Computed values

We ran harmonic transition-state theory on r2SCAN+rVV10//rev-vdW-DF2 on CO2* dissociation to CO* + O* at the (0001) surface of cobalt (remark: the same calculation in rev-vdW-DF2 missed its lab check on barriers) and found that its log₁₀ of the forward rate constant k_f (s⁻¹) at 200 °C is 10.8, its log₁₀ of the forward rate constant k_f (s⁻¹) at 300 °C is 10.8, its log₁₀ of the forward rate constant k_f (s⁻¹) at 400 °C is 10.8, its log10 of the reverse rate coefficient in s⁻¹ per surface site at 300 °C, for unit coverages of the reacting species is 2.8 and its log10 of the reactive sticking coefficient at 300 °C is -1.2.
When the surface reaction BHOH_ads → BH_ads + OH_ads over Ru(0001) is calculated with harmonic transition-state theory on RPBE//rev-vdW-DF2 (remark: a bond is so stretched that an adsorbate may be little more than its pieces), the log₁₀ of the forward rate constant k_f (s⁻¹) at 200 °C is -7.3, the log₁₀ of the forward rate constant k_f (s⁻¹) at 300 °C is -3.9 and the log₁₀ of the forward rate constant k_f (s⁻¹) at 400 °C is -1.5.
We ran harmonic transition-state theory on optB88-vdW//rev-vdW-DF2 on the reaction MoCp(CO)2(NO)* + H* → Mo(CO)2(NO)* + CpH* on Mo(321) (remark: the same calculation in rev-vdW-DF2 missed its lab check on barriers; only an estimate, as no saddle converged; further bonds break past the saddle) and found that its log10 of the forward rate constant in s⁻¹ at 200 °C, per site at unit coverages is -1.0, its log10 of the forward rate constant in s⁻¹ at 300 °C, per site at unit coverages is 1.6, its log10 of the forward rate constant in s⁻¹ at 400 °C, per site at unit coverages is 3.4 and its log10 of the reverse rate coefficient in s⁻¹ per surface site at 300 °C, for unit coverages of the reacting species is 5.4.
We ran harmonic transition-state theory on rev-vdW-DF2 on the reaction Ir(cod)(Cp)* + O* → Ir(Cp)* + cyclo[CH(O)CH2CH2CHCHCH2CH2CH]* on Ir(111) (cod: 1,5-cyclooctadiene) (remark: this method missed its lab check on barriers; the path may rise further; only an estimate, as no saddle converged) and found that its log10 of the forward rate constant in s⁻¹ at 200 °C, per site at unit coverages is 10.6, its log10 of the forward rate constant in s⁻¹ at 300 °C, per site at unit coverages is 11.0, its log10 of the forward rate constant in s⁻¹ at 400 °C, per site at unit coverages is 11.3 and its log10 of the reverse rate coefficient in s⁻¹ per surface site at 300 °C, for unit coverages of the reacting species is -5.1.